First-principles data

[PBEsol] CaLa2BSn (space group C2/m, #12): atomic volume = 27.7 Å^3/atom
[LAK] Ti6HfIn (space group Amm2, #38): calculated bandgap energy = 0.00 eV
[HSE06] Cd2ZnO3 (space group Imm2): unit cell dimension a = 3.438 Å, unit-cell edge length b = 10.43 Å, c-axis lattice parameter = 4.922 Å
[PBEsol] YWN3 (space group C2/c, #15), (001) face, 8.7-Å-thick slab: γ_surf = 1.65 J m-2
[PET-OMAD-S (machine-learned potential)] Ga4Si2TeSe (space group I-4, #82): bulk modulus = 57 GPa
[PET-OMat-S (machine-learned potential)] Zr4Ru3PtGe4 (space group Pm, #6): isotropic aggregate V_S = 2.639 km/s, Debye temperature Θ_D from the average sound velocity = 341.7 K
[r²SCAN] RuIr (space group I41/amd, #141): E_form = -0.02 eV/atom
[PBEsol] V3Ni2 (space group I4/mmm, #139): atomic volume = 11.7 Å^3/atom
[r²SCAN] Ti2TaW2N5 (space group P3m1, #156), neutral Ta on the W site (site 2 of 2), supercell of 40 atoms: mean outward displacement of first-shell atoms from the defect site = 0.014 Å, largest host-atom relaxation distance = 0.017 Å
[PBEsol] MgAg3ZnGa (space group P21/m, #11), neutral Ag on the Zn site, 36 atoms per supercell, pure elements as reference: formation enthalpy = 0.00 eV
[HSE12s] Y3RhGa3Sn2, film with its surfaces parallel to the (10-10) planes, thickness ≈ 12 Å, indices referred to the ordered cell: calculated bandgap energy = 0.00 eV
[HSE06] ZrCd (space group P4/nmm, #129), (001) face, 8.9-Å-thick slab: near-Fermi-level density of states (DOS, window half-width ≈ 0.2 eV) = 1.148 states/eV per atom
[LDA] NaBa2O6I (space group Fm-3m): bulk modulus = 99 GPa
[rMS-RPBEl] TaAu5, film with its surfaces parallel to the (10-10) planes, approximately 13 Å in thickness, {11-20}-oriented in the parent hexagonal frame, mercury in place of the outermost gold: near-Fermi-level density of states (DOS, window half-width ≈ 0.2 eV) = 0.526 states/eV per atom
[PET-OMat-S (machine-learned potential)] Ga3AlP2SbAs (space group P1, #1): longitudinal wave velocity of the polycrystalline aggregate = 5.113 km/s, isotropic aggregate V_S = 2.980 km/s, Debye temperature Θ_D from the average sound velocity = 342.9 K
[HISS] SnSSe (space group F-43m, #216), (001) face, 10.6-Å-thick slab: valence band maximum below the vacuum level = 6.48 eV
[r2SCAN+SOC] Pt2Mg3 (space group C2/m, #12): calculated bandgap energy = 0.00 eV
[r2SCAN+D3(BJ)] Pt3ZrTeSe7 (space group P3m1), Br substituting for Se (site 7 of 7), 1 in 21: near-Fermi-level density of states (DOS, window half-width ≈ 0.4 eV) = 0.281 states/eV per atom
[r2SCAN+SOC] AlB2-type ZrB2: E_form = -1.07 eV/atom [observed: formation enthalpy -308.78 kJ/mol]
[optB88-vdW] La3Pt2Ge4 (space group C2/m, #12): E_form = -0.96 eV/atom
[PBEsol] AgPSe (space group Pnma, #62), (100) face, 6.1-Å-thick slab: near-Fermi-level density of states (DOS, window half-width ≈ 0.2 eV) = 0.130 states/eV per atom
[PET-OMat-S+D3(BJ) (machine-learned potential)] AlB6N7 (space group C2, #5), neutral interstitial H atom, 56 atoms per supercell, pure elements as reference (remark: doubtful: the cell isn't fully relaxed): formation enthalpy = 1.98 eV
[LDA] VMo2B2 (space group P4/mbm, #127), (101) face, 5.5-Å-thick slab: calculated bandgap energy = 0.00 eV
[PBEsol+D3(BJ)] Mg3Cd3S5Se (space group Pm, #6), neutral Cd on the Mg site (site 2 of 3), 24 atoms per supercell, pure elements as reference (remark: doubtful: it includes the strain energy of another functional's geometry): formation enthalpy = 1.60 eV